| Formula | Space group | System | Method | Result |
|---|---|---|---|---|
| GdRu4Sn6 | #121 | - | HSEsol | electronic DOS in a window of about ±0.4 eV centered on the Fermi energy 0.428 states/eV per atom; spin polarisation in the vicinity of the Fermi level -2.07 %; largest single-site spin moment (m_max) 7.130 Bohr magnetons |
| PtCuZn3 | C2/c | Cd substituting for Cu, 1 in 6 | r²SCAN+SOC | electronic DOS in a window of about ±0.4 eV centered on the Fermi energy 0.273 states/eV per atom |
| Ta2NbNi3Al6 | #8 | neutral Nb-on-Al antisite (Nb_{Al}) (site 3 of 6), 36-site supercell | HSE06 hybrid DFT | electronic DOS in a window of about ±0.4 eV centered on the Fermi energy 0.467 states/eV per atom |
| Co5Ga3 | #65 | - | BEEF-vdW | electronic DOS in a window of about ±0.4 eV centered on the Fermi energy 0.945 states/eV per atom; spin polarisation in the vicinity of the Fermi level -42.34 %; largest single-site spin moment (m_max) 1.786 Bohr magnetons |
| Ti4SiC2S | P-6m2 | neutral Si vacancy, 32-atom cell | optB88-vdW | electronic DOS in a window of about ±0.4 eV centered on the Fermi energy 0.445 states/eV per atom |
| HfZr4Zn5 | #123 | - | DFT (PBEsol) | electronic DOS in a window of about ±0.4 eV centered on the Fermi energy 0.493 states/eV per atom |
| Mg2ScPd3 | P4/mmm | neutral Pd vacancy (next to 4 Mg, 6 Pd and 4 Sc), 24-atom cell | HSE06 hybrid DFT | electronic DOS in a window of about ±0.4 eV centered on the Fermi energy 0.396 states/eV per atom |
| CoAl6Si2 | P-62m | Ge substituting for Si, 8.33% Ge | TASK | electronic DOS in a window of about ±0.4 eV centered on the Fermi energy 0.207 states/eV per atom |
| Ba2RuRhGe2 | #115 | - | HSE06 hybrid DFT | electronic DOS in a window of about ±0.4 eV centered on the Fermi energy 0.450 states/eV per atom |
| BaIrRhB2 | #119 | P dopant on a B site (P_{B}), substitution level 1/10 | HSE06 hybrid DFT | electronic DOS in a window of about ±0.4 eV centered on the Fermi energy 0.202 states/eV per atom |
| Co3NiGe8 | #5 | neutral interstitial Ge (Ge_{i}), 36-site supercell | HSE12s | electronic DOS in a window of about ±0.4 eV centered on the Fermi energy 0.222 states/eV per atom |
| Zr3Ir2RhAl3 | P31m | neutral Al-on-Zr antisite, 27-atom cell | v2-sregTM | electronic DOS in a window of about ±0.4 eV centered on the Fermi energy 0.567 states/eV per atom |
| Hf2ZrVSe8 | #10 | - | rVV10 | electronic DOS in a window of about ±0.4 eV centered on the Fermi energy 0.359 states/eV per atom; spin polarisation in the vicinity of the Fermi level 62.85 %; largest single-site spin moment (m_max) 1.339 Bohr magnetons |
| EuGe2-type barium disilicide | - | - | HSE06 hybrid DFT | electronic DOS in a window of about ±0.4 eV centered on the Fermi energy 0.212 states/eV per atom |
| YAuIn | #157 | neutral In-on-Y antisite (In_{Y}), 27-site supercell | HSE06 hybrid DFT | electronic DOS in a window of about ±0.4 eV centered on the Fermi energy 0.336 states/eV per atom |
| ZrTaNb4N6 | #156 | neutral Ta-on-Zr antisite (Ta_{Zr}), 48-site supercell | HSE12s | electronic DOS in a window of about ±0.4 eV centered on the Fermi energy 0.194 states/eV per atom |
| CaCuBN | #129 | Na dopant on a Ca site (Na_{Ca}), substitution level 1/8 | HSE06 hybrid DFT | electronic DOS in a window of about ±0.4 eV centered on the Fermi energy 0.239 states/eV per atom |
| Mn2Fe4Ga2C | P4/mmm | - | r2SCAN meta-GGA | electronic DOS in a window of about ±0.4 eV centered on the Fermi energy 0.549 states/eV per atom; spin polarisation in the vicinity of the Fermi level -30.03 %; largest single-site spin moment (m_max) 3.087 Bohr magnetons |
| Ag3BiSe4 | #121 | Hg dopant on an Ag site (Hg_{Ag}) (site 1 of 2), substitution level 1/12 | r2SCAN meta-GGA | electronic DOS in a window of about ±0.4 eV centered on the Fermi energy 0.522 states/eV per atom |
| YCuSi | #194 | - | r2SCAN meta-GGA | electronic DOS in a window of about ±0.4 eV centered on the Fermi energy 0.417 states/eV per atom |
| Ti3Pd5 | #123 | - | OFR2 | electronic DOS in a window of about ±0.4 eV centered on the Fermi energy 0.733 states/eV per atom |
| PtSTe | #6 | P dopant on a Te site (P_{Te}) (site 1 of 4), substitution level 1/8 | r²SCAN+SOC | electronic DOS in a window of about ±0.4 eV centered on the Fermi energy 0.249 states/eV per atom |
| CaNi5Al7 | #5 | - | DFT-LDA | electronic DOS in a window of about ±0.4 eV centered on the Fermi energy 0.483 states/eV per atom |
| MgCd3Cu6Ga2 | #156 | - | HSE06 hybrid DFT | electronic DOS in a window of about ±0.4 eV centered on the Fermi energy 0.161 states/eV per atom |